amorphous In-Ga-Zn oxide (In:Ga:Zn = 1:3:6), In atom (bonded to 4 O; 3.06 Å from the defect) at an O vacancy holding one H (charge -1; as H on metal; the missing O was bonded to 4 Zn; nearest metals Zn at 1.6 Å, Zn at 1.8 Å, Zn at 1.8 Å, Zn at 2.3 Å and Zn at 3.1 Å)
functional: HSE06 on r2SCAN geometries
remark: such values missed their lab check, which had only other elements; a learned potential made the glass; metals trap two of the electrons, and in HSE06 such forms are almost never as stable as charge +1
C_Q (e²qQ/h) of ¹¹⁵In: 173 MHz

amorphous indium zinc oxide with an atomic In:Zn ratio of 5:1, In atom (bonded to 5 O; to 6 O without the defect; 2.26 Å from the defect) at an O vacancy with one H 2.8 Å away (charge -1; as H on metal; the missing O was bonded to 3 In; the metals nearest to the vacant site are In at 1.5 Å, In at 1.9 Å, In at 2.3 Å, In at 2.8 Å and In at 3.4 Å)
functional: HSE06 on r2SCAN geometries
remark: such values missed their lab check, which had only other elements; a learned potential made the glass; metals trap two of the electrons, and in HSE06 such forms are almost never as stable as charge +1
C_Q (e²qQ/h) of ¹¹⁵In: -145 MHz

amorphous indium gallium oxide with an atomic In:Ga ratio of 2:1, In atom (bonded to 6 O; 3.08 Å from the defect) at an O vacancy with one H 4.4 Å away (charge +1; as H on metal; the missing O was bonded to 1 In and 2 Ga; the metals nearest to the vacant site are Ga at 2.1 Å, Ga at 2.5 Å, In at 2.7 Å, In at 3.1 Å and Ga at 3.2 Å)
functional: DFT-r2SCAN
remark: such values missed their lab check, which had only other elements; a learned potential made the glass
C_Q (e²qQ/h) of ¹¹⁵In: 271 MHz
ηQ: 0.37

amorphous indium gallium oxide with an atomic In:Ga ratio of 3:1, In atom (bonded to 5 O; 3.84 Å from the defect) at an O vacancy holding one H (charge +1; as H on metal; the missing O was bonded to 3 In and 1 Ga; nearest metals In at 2.0 Å, In at 2.4 Å, Ga at 2.5 Å, In at 2.6 Å and In at 2.8 Å)
functional: DFT-r2SCAN
remark: such values missed their lab check, which had only other elements; a learned potential made the glass; includes a lasting rearrangement of the glass
C_Q (e²qQ/h) of ¹¹⁵In: -206 MHz
ηQ: 0.51

amorphous indium gallium zinc oxide with an atomic ratio of In:Ga:Zn = 3:2:1, In atom (with a share of the trapped electrons; neighbours O at 2.17, 2.18, 2.18 and 2.33 Å; nearest metal Ga at 2.68 Å; 1.81 Å from the defect) at an O vacancy (charge 0; the missing O was bonded to 1 In, 2 Ga and 1 Zn; nearest metals Ga at 1.8 Å, In at 1.8 Å, Zn at 2.5 Å, Ga at 2.5 Å and Ga at 3.5 Å)
functional: LAK on r2SCAN geometries
remark: such values missed their lab check, which had only other elements; a learned potential made the glass
C_Q (e²qQ/h) of ¹¹⁵In: -231 MHz
ηQ: 0.29

non-crystalline InGaZnO4 formed by cooling at 270 kelvin per picosecond, In atom (bonded to 6 O; 3.76 Å from the defect) (the lower in coupling of 2 such) at an O vacancy with one H 4.6 Å away (charge +1; as H on metal; the missing O was bonded to 1 In and 3 Zn; the metals nearest to the vacant site are Zn at 1.9 Å, Zn at 2.3 Å, In at 2.6 Å, Zn at 2.9 Å and Ga at 3.2 Å)
functional: DFT-r2SCAN
remark: such values missed their lab check, which had only other elements; a learned potential made the glass; includes a lasting rearrangement of the glass; the sign means little, as η is near 1
C_Q (e²qQ/h) of ¹¹⁵In: -202 MHz
ηQ: 0.99

amorphous indium gallium zinc oxide with an atomic ratio of In:Ga:Zn = 2:3:1, In atom (bonded to 7 O; to 6 O without the defect; 3.23 Å from the defect) at interstitial H (charge -1; as a hydroxyl; nearest metals Ga at 2.5 Å, In at 2.6 Å, In at 2.7 Å, In at 3.0 Å and In at 3.2 Å)
functional: HSE06 on r2SCAN geometries
remark: such values missed their lab check, which had only other elements; a learned potential made the glass; it may ionize in a larger cell; metals trap two of the electrons, and in HSE06 such forms are almost never as stable as charge +1; the sign means little, as η is near 1
C_Q (e²qQ/h) of ¹¹⁵In: -211 MHz

amorphous In-Zn oxide (In:Zn = 1:2), In atom (bonded to 5 O at 2.11 to 2.19 Å), defect-free, quenched sample 7
functional: r2SCAN with semicore states
remark: such values missed their lab check, which had only other elements; a learned potential made the glass
C_Q (e²qQ/h) of ¹¹⁵In: 190 MHz

amorphous In-Ga-Zn oxide (In:Ga:Zn = 1:2:1), In atom (bonded to 6 O; 3.67 Å from the defect) at interstitial H (charge +1; as a hydroxyl; nearest metals Zn at 2.2 Å, Zn at 2.6 Å, Ga at 2.7 Å, Ga at 2.8 Å and In at 2.9 Å)
functional: LAK on r2SCAN geometries
remark: such values missed their lab check, which had only other elements; a learned potential made the glass
C_Q (e²qQ/h) of ¹¹⁵In: 179 MHz

amorphous indium gallium zinc oxide with an atomic ratio of In:Ga:Zn = 1:4:1, In atom (bonded to 5 O at 2.07 to 2.14 Å), undefected host, quenched structure no. 6
functional: r2SCAN with semicore states
remark: such values missed their lab check, which had only other elements; a learned potential made the glass
C_Q (e²qQ/h) of ¹¹⁵In: 280 MHz

amorphous In-Ga-Zn oxide (In:Ga:Zn = 10:1:1), In atom (bonded to 5 O; 3.96 Å from the defect) at an O vacancy (charge 0; the missing O was bonded to 3 In and 1 Zn; nearest metals In at 2.1 Å, In at 2.1 Å, Zn at 2.6 Å, In at 2.9 Å and Zn at 3.7 Å)
functional: LAK on r2SCAN geometries
remark: such values missed their lab check, which had only other elements; a learned potential made the glass
C_Q (e²qQ/h) of ¹¹⁵In: 195 MHz

amorphous indium zinc oxide with an atomic In:Zn ratio of 1:5, In atom (bonded to 6 O; 2.76 Å from the defect) at interstitial H (charge +1; as a hydroxyl; nearest metals Zn at 2.2 Å, Zn at 2.4 Å, Zn at 2.6 Å, Zn at 2.7 Å and In at 2.8 Å)
functional: DFT-r2SCAN
remark: such values missed their lab check, which had only other elements; a learned potential made the glass
C_Q (e²qQ/h) of ¹¹⁵In: -95 MHz
ηQ: 0.47

amorphous indium zinc oxide with an atomic In:Zn ratio of 2:1, In atom (bonded to 5 O; to 6 O without the defect; 2.12 Å from the defect) at an O vacancy (charge 0; the missing O was bonded to 3 In and 1 Zn; nearest metals In at 1.6 Å, In at 2.1 Å, In at 2.4 Å, Zn at 2.7 Å and In at 3.7 Å)
functional: DFT-r2SCAN
remark: such values missed their lab check, which had only other elements; a learned potential made the glass; it may ionize in a larger cell
C_Q (e²qQ/h) of ¹¹⁵In: 193 MHz
ηQ: 0.22

amorphous indium gallium oxide with an atomic In:Ga ratio of 1:2, In atom (bonded to 6 O at 2.08 to 2.33 Å), undefected host, quenched structure no. 3
functional: r2SCAN with semicore states
remark: such values missed their lab check, which had only other elements; a learned potential made the glass; the sign means little, as η is near 1
C_Q (e²qQ/h) of ¹¹⁵In: 262 MHz

amorphous indium gallium zinc oxide with an atomic ratio of In:Ga:Zn = 2:1:2, In atom (bonded to 6 O at 2.07 to 2.63 Å), undefected host, quenched structure no. 6
functional: r2SCAN with semicore states
remark: such values missed their lab check, which had only other elements; a learned potential made the glass
C_Q (e²qQ/h) of ¹¹⁵In: -121 MHz

amorphous indium zinc oxide with an atomic In:Zn ratio of 1:1, In atom (bonded to 5 O; 3.39 Å from the defect) at an O vacancy with one H 3.6 Å away (charge -1; as H on metal; the missing O was bonded to 1 In and 3 Zn; the metals nearest to the vacant site are In at 2.0 Å, Zn at 2.1 Å, In at 2.4 Å, In at 2.6 Å and Zn at 3.1 Å)
functional: LAK on r2SCAN geometries
remark: such values missed their lab check, which had only other elements; a learned potential made the glass; it may ionize in a larger cell; metals trap two of the electrons, and in HSE06 such forms are almost never as stable as charge +1
C_Q (e²qQ/h) of ¹¹⁵In: 242 MHz

amorphous In-Zn oxide (In:Zn = 1:3), In atom (bonded to 6 O; 3.94 Å from the defect) at an O vacancy (charge +2; the missing O was bonded to 1 In and 4 Zn; nearest metals Zn at 2.0 Å, Zn at 2.1 Å, Zn at 2.3 Å, In at 2.4 Å and Zn at 3.0 Å)
functional: DFT-r2SCAN
remark: such values missed their lab check, which had only other elements; a learned potential made the glass; includes a lasting rearrangement of the glass
C_Q (e²qQ/h) of ¹¹⁵In: 99 MHz
ηQ: 0.85

amorphous indium gallium zinc oxide with an atomic ratio of In:Ga:Zn = 2:1:3, In atom (bonded to 5 O; 3.59 Å from the defect) at interstitial H (charge -1; as a hydroxyl; nearest metals Zn at 2.4 Å, Zn at 2.5 Å, Ga at 2.5 Å, In at 2.8 Å and Ga at 3.0 Å)
functional: DFT-r2SCAN
remark: such values missed their lab check, which had only other elements; a learned potential made the glass; metals trap two of the electrons, and in HSE06 such forms are almost never as stable as charge +1; includes a lasting rearrangement of the glass
C_Q (e²qQ/h) of ¹¹⁵In: 256 MHz
ηQ: 0.74

amorphous In2O3, In atom (bonded to 5 O at 2.04 to 2.22 Å), defect-free, quenched sample 7
functional: r2SCAN with semicore states
remark: such values missed their lab check, which had only other elements; a learned potential made the glass
C_Q (e²qQ/h) of ¹¹⁵In: -181 MHz

amorphous indium gallium oxide with an atomic In:Ga ratio of 1:1, In atom (bonded to 6 O; 3.00 Å from the defect) at an O vacancy holding one H (charge -1; as H on metal; the missing O was bonded to 1 In and 2 Ga; nearest metals Ga at 1.6 Å, Ga at 1.6 Å, In at 2.3 Å, In at 3.4 Å and Ga at 3.6 Å)
functional: LAK on r2SCAN geometries
remark: such values missed their lab check, which had only other elements; a learned potential made the glass; metals trap two of the electrons, and in HSE06 such forms are almost never as stable as charge +1
C_Q (e²qQ/h) of ¹¹⁵In: -234 MHz

amorphous indium gallium zinc oxide with an atomic ratio of In:Ga:Zn = 3:1:2, In atom (bonded to 5 O and 1 H; to 6 O without the defect; 2.02 Å from the defect) at an O vacancy holding two H (charge 0; as two H on metals; the missing O was bonded to 2 In, 1 Ga and 1 Zn; nearest metals In at 2.0 Å, In at 2.2 Å, Ga at 2.3 Å, Zn at 2.8 Å and Ga at 3.3 Å)
functional: HSE06 on r2SCAN geometries
remark: such values missed their lab check, which had only other elements; a learned potential made the glass; includes a lasting rearrangement of the glass; the sign means little, as η is near 1
C_Q (e²qQ/h) of ¹¹⁵In: -193 MHz

amorphous indium gallium zinc oxide with an atomic ratio of In:Ga:Zn = 5:1:3, In atom (bonded to 6 O at 2.09 to 2.26 Å), undefected host, quenched structure no. 5
functional: r2SCAN with semicore states
remark: such values missed their lab check, which had only other elements; a learned potential made the glass
C_Q (e²qQ/h) of ¹¹⁵In: -141 MHz

amorphous indium gallium zinc oxide with an atomic ratio of In:Ga:Zn = 4:1:1, In atom (bonded to 5 O; 3.91 Å from the defect) at an O vacancy (charge 0; the missing O was bonded to 3 In and 1 Zn; nearest metals In at 1.9 Å, In at 2.2 Å, Zn at 2.5 Å, In at 2.6 Å and Ga at 3.2 Å)
functional: HSE06 on r2SCAN geometries
remark: such values missed their lab check, which had only other elements; a learned potential made the glass
C_Q (e²qQ/h) of ¹¹⁵In: 178 MHz

amorphous indium gallium zinc oxide with an atomic ratio of In:Ga:Zn = 5:1:6, In atom (bonded to 6 O at 2.11 to 2.34 Å), undefected host, quenched structure no. 5
functional: LAK on r2SCAN geometries
remark: such values missed their lab check, which had only other elements; a learned potential made the glass
C_Q (e²qQ/h) of ¹¹⁵In: 188 MHz